DFT results

Calculations on the etch step (*O)3Si(NH2) + HF(g) + HF(g) → (*O)2SiF(NH2) + *OH + HF(g) (HF breaking the Si-O back bond, with a second HF as the proton's relay) on α-cristobalite SiO₂ (101) slab, NH₂ coverage 4.9 nm⁻² (1.63 nm² cell) with HSE06-D3(BJ)//r2SCAN+rVV10 (remark: r2SCAN+rVV10 missed its lab check on barriers; a better way to the gas may need less; a higher saddle may lie on the way; the surface is metastable, as it has a lower form) yield an overall activation barrier including desorption (largest uphill energy difference from any state to a later one) of 1.86 eV.

Calculations on the etch step *In + *OH + HCl(g) → *In-Cl + H2O(g) (HCl turning OH into H2O, with its Cl going to In; once the site has reacted with 1 HCl) on amorphous InGaZnO₄ at zero adsorbate coverage (1.16 nm² cell) with r2SCAN+rVV10 (remark: not checked against measurements; a higher saddle may lie on the way; one patch of a glass that a learned potential made; other bonds change too; the path doesn't form the gaseous product; the reference surface relaxed to a lower form) yield a maximum energy climb along the path through desorption, from any state to a later one of 1.26 eV.

Calculations on the reaction O-H* + Ta(NMe2)5 → O-Ta(NMe2)4* + HNMe2 (first ligand exchange) on hydroxylated wurtzite ZnO(10-10), with 3.0 terminal OH, 3.0 bridging OH and 3.0 H2O per nm² (1.34 nm² cell) with HSE06-D3(BJ)//r2SCAN+rVV10 (remark: r2SCAN+rVV10 missed its lab check on barriers; a barrierless path may exist; the path ends above the lowest product, and the step's own rise may be far lower) yield an overall barrier height, largest energy difference between any state and a later, higher one, counting desorption of 0.75 eV.

With rev-vdW-DF2//r2SCAN+rVV10, we obtain for the reaction O-H* + Hf(NMe2)4 → O-Hf(NMe2)3* + HNMe2 (first ligand exchange) on La₂O₃ (0001) (hexagonal, hydroxylated, 10.0 OH/nm²) (1.20 nm² cell) (remark: r2SCAN+rVV10 missed its lab check on barriers; the path ends above the lowest product, and the step's own rise may be far lower) an overall barrier height, largest energy difference between any state and a later, higher one, counting desorption of 0.47 eV.

With HSE06-D3(BJ)//r2SCAN+rVV10, we obtain for the reaction N-H* + HfBr4 → N-HfBr3* + HBr (first ligand exchange) on β-Si₃N₄(0001) surface with 6.0 NH₂/nm² and 6.0 NH/nm² (1.50 nm² cell) (remark: r2SCAN+rVV10 missed its lab check on barriers; a lower path may exist; the path ends above the lowest product, and the step's own rise may be far lower) an overall barrier height, largest energy difference between any state and a later, higher one, counting desorption of 1.21 eV.

Calculations on the ligand transfer F* + BCl3 → Cl* + BFCl2, which hands Cl to a top Sn atom (originally bonded to 6 F; already with 2 Cl in place of as many F) on SnF4(001) (1.65 nm² cell) with r2SCAN+rVV10 (remark: this method missed its lab check on barriers; includes a rearrangement after desorption) yield a maximum energy climb along the path through desorption, from any state to a later one of 0.60 eV.

With BEEF-vdW on rescaled rev-vdW-DF2 geometries, we obtain for outward diffusion of C at the TiN(100) surface (1.4 C atoms/nm², from its most stable site up to 2.15 Å deep to that on the surface) (remark: not checked against measurements; a host atom moved far off its site) an overall ΔE‡ (no ZPE correction) of 0.85 eV.

Calculations on outward diffusion of N at the Al/Ni-terminated NiAl(110) surface (the most weakly bound atom of an adsorbed layer of 5.7 N atoms/nm² (4 per cell), with the others left on the surface, from its most stable site 2.15 to 4.3 Å deep to that up to 2.15 Å deep) with RPBE on rescaled rev-vdW-DF2 geometries (remark: not checked against measurements) yield an overall ΔE‡ (no ZPE correction) of 0.08 eV.

With ωB97M-V//r2SCAN+rVV10, we obtain for the reaction O-H* + Mn(EtCp)2 → O-Mn(EtCp)* + EtCpH (first ligand exchange) on hydroxylated monoclinic HfO2(-111), with 2.3 terminal OH and 2.3 bridging OH per nm² (1.31 nm² cell) (remark: r2SCAN+rVV10 missed its lab check on barriers; a lower path may exist) an overall barrier height, largest energy difference between any state and a later, higher one, counting desorption of 0.82 eV.

With HSE06-D3(BJ)//r2SCAN+rVV10, we obtain for the etch step *PH2 + *PH → *P + PH3(g) (PH3 forming from PH2 and a neighbouring PH; once the site has reacted with 3 HCl) on bare (110)-oriented GaP substrate (1.25 nm² cell) (remark: not checked against measurements; a better way to the gas may need less; the initial surface may have a lower form) an overall activation barrier including desorption (largest uphill energy difference from any state to a later one) of 2.53 eV.

Calculations on F migration (inward) at ScSi(010) (Sc termination) (axes c < a < b, the most weakly bound atom of an adsorbed layer of 10.3 F atoms/nm² (6 per cell), with the others left on the surface, from its most stable site up to 2.15 Å deep to that 2.15 to 4.3 Å deep) with r2SCAN+rVV10 on rescaled rev-vdW-DF2 geometries (remark: not checked against measurements; metastable, as a structure with another adatom moved lies lower; a whole plane shifted sideways, so it may depend on the slab's size; a lower minimum on the outer side makes the barrier from there higher; the saddle leads to a state with a displaced host atom; the saddle leads to a state with another adatom moved) yield an overall ΔE‡ (no ZPE correction) of 1.27 eV.

Calculations on the ligand transfer F* + TiCl4 → Cl* + TiFCl3, which hands Cl to a top Al atom (originally bonded to 3 O and 3 F; already with 2 Cl in place of as many F) on (0001) surface of fluorinated α-Al₂O₃, 15.3 F atoms/nm² (1.37 nm² cell) with ωB97M-V//r2SCAN+rVV10 (remark: r2SCAN+rVV10 missed its lab check on barriers; a higher saddle may lie on the way; a lower path may exist; a surface atom is also pulled from its site; the product has a lower form; the saddle may be that of another motion) yield a maximum energy climb along the path through desorption, from any state to a later one of 2.64 eV.